Formula; System; Functional; Remark; Standard Gibbs energy change at 25 °C [kJ/mol]
aqueous conversion of [TiO(CHO2)(OH)(H2O)3] (distorted octahedral, singlet, ligand bound by 1 carboxyl O) to [TiO(CHO2)(OH)(H2O)2] (square pyramidal, singlet, ligand bound by 1 carboxyl O); "balanced by liquid water; ligand, in any protonation state: formate"; r2SCAN-D4/SMD//B3LYP-D4 with no outer waters; not checked against measurements; 1.7
aqueous conversion of [RuO3(OH)2]²⁻ (trigonal bipyramidal, triplet) to [RuO3(OH)2]²⁻ (trigonal bipyramidal, singlet); -; LC-ωPBE-D3(BJ)/SMD//B3LYP-D4 with no outer waters; not checked against measurements; 69.9
aqueous conversion of [Cu(C3H4N2)(OH)(H2O)3]⁺ (square pyramidal, doublet, ligand bound by 1 ring N, protonated at ring N) to [Cu(C3H4N2)(OH)(H2O)4]⁺ (octahedral, doublet, ligand bound by 1 ring N, protonated at ring N); "balanced by liquid water; ligand, in any protonation state: pyrazole"; LC-ωPBE-D3(BJ)/SMD//B3LYP-D4 with no outer waters; not checked against measurements; 12.5
aqueous conversion of [Ti(H2NSO3)(OH)3(H2O)2] (distorted octahedral, singlet, ligand bound by 1 amide N) to [Ti(H2NSO3)(OH)3(H2O)] (octahedral, singlet, ligand bound by 1 amide N and 1 sulfuryl O); "balanced by liquid water; ligand, in any protonation state: sulfamate"; r2SCAN-D4/SMD//B3LYP-D4 with no outer waters; not checked against measurements; -6.1
the aqueous conversion of [Sn(C6H5N3)(OH)(H2O)2]⁺ (distorted seesaw, singlet, ligand bound by 1 ring N, protonated at ring N) to [Sn(C6H4N3)(H2O)3]⁺ (seesaw, singlet, ligand bound by 1 ring N); "balanced by liquid water; ligand, in any protonation state: benzotriazole"; ωB97M-V/SMD//B3LYP-D4 with no outer waters; not checked against measurements; 4.6
aqueous conversion of [Cu(NH2OH)(H2O)3]⁺ (tetrahedral, singlet, ligand bound by 1 amine N, protonated at O on N) to [Cu(NH2OH)(H2O)2]⁺ (T-shaped, singlet, ligand bound by 1 amine N, protonated at O on N); "balanced by liquid water; ligand, in any protonation state: hydroxylamine"; ωB97M-V/SMD//B3LYP-D4 with 12 explicit outer waters and a learned potential's vibrations; "not checked against measurements; unsure by about 10 kJ/mol"; 9.0
aqueous conversion of [Sn(H2PO4)(H2O)4]⁺ (square pyramidal, singlet, ligand bound by 1 phosphoryl O, protonated at phosphoryl O ×2) to [Sn(H2PO4)(H2O)3]⁺ (seesaw, singlet, ligand bound by 1 phosphoryl O, protonated at phosphoryl O ×2); "balanced by liquid water; ligand, in any protonation state: phosphate"; ωB97M-V/SMD//B3LYP-D4 with 12 explicit outer waters and a learned potential's vibrations; "not checked against measurements; unsure by about 10 kJ/mol"; 10.0
aqueous conversion of [Cu(NH3)(H2O)4]²⁺ (square pyramidal, doublet) to [Cu(NH3)(H2O)5]²⁺ (octahedral, doublet); balanced by liquid water; PBE0-D3(BJ)/SMD//B3LYP-D4 with no outer waters; not checked against measurements; -1.1
aqueous conversion of [Ni(C2H3O2)2(H2O)3] (distorted octahedral, triplet, ligand bound by 3 carboxyl O) to [Ni(C2H3O2)2(H2O)2] (octahedral, triplet, ligand bound by 4 carboxyl O); "balanced by liquid water; ligand, in any protonation state: acetate"; r2SCAN-D4/SMD//B3LYP-D4 with no outer waters; not checked against measurements; 4.0
aqueous conversion of [FeCl5(H2O)]²⁻ (octahedral, sextet) to [FeCl5]²⁻ (trigonal bipyramidal, sextet); balanced by liquid water; PBE0-D3(BJ)/SMD//B3LYP-D4 with no outer waters; not checked against measurements; -18.3
aqueous conversion of [La(C2O4)(H2O)7]⁺ (capped square antiprismatic, singlet, ligand bound by 2 carboxyl O) to [La(C2O4)(H2O)8]⁺ (tricapped trigonal prismatic, singlet, ligand bound by 1 carboxyl O); "balanced by liquid water; ligand, in any protonation state: oxalate"; PBE0-D3(BJ)/SMD//B3LYP-D4 with no outer waters; not checked against measurements; 27.6
aqueous conversion of [In(HO2)2(H2O)5]⁺ (capped octahedral, singlet, ligand bound by 2 O, protonated at O ×2) to [In(HO2)(H2O2)(OH)(H2O)3]⁺ (octahedral, singlet, ligand bound by 1 O and 1 OH, protonated at O ×2 and coordinated O); "balanced by liquid water; ligand, in any protonation state: peroxide"; PBE0-D3(BJ)/SMD//B3LYP-D4 with no outer waters; not checked against measurements; -20.3